Simulation summary

[r2SCAN+rVV10] ScCrI6 in R3: energy of formation = -1.03 eV per atom
[r2SCAN+rVV10] GeRu2 in Pnma: energy of formation = -0.10 eV per atom
[r2SCAN+U] Br4MnV in P2_1/c: largest altermagnetic splitting = 0.03 eV, mean altermagnetic splitting = 0.006 eV, lead of the best altermagnetic order over the best other = 1.0 meV per magnetic atom
[DFT-PBEsol] B6Ni20Pd3 in Fm-3m: net moment = 0.00 μB per atom
[DFT-r2SCAN] Sr2BC2N2(CN) in C2: volume = 15.4 Å³ per atom
[DFT-r2SCAN] TcSiB in Pnma: net moment = 0.00 μB per atom
[DFT-r2SCAN] Cd2Te3Tl2 in P4_12_12: calculated band gap = 0.96 eV
[G0W0 with the Bethe-Salpeter equation (from r2SCAN)] In2KNbS4 in I-42m (remark: estimated for the indirect exciton, with the direct one at 2.65 eV): calculated optical gap by G0W0 and the Bethe-Salpeter equation = 2.47 eV
[DFT-HSE06] Cs2PbSn in Pmmn: calculated band gap = 1.30 eV
[DFT-PBE] monoclinic europium diiodide: calculated band gap = 1.13 eV
[DD-r2SCANH with spin-orbit coupling] cubic F6InKRb2: calculated band gap = 11.25 eV
[r2SCAN+U] AgO4PdV in Fdd2: net moment = 0.00 μB per atom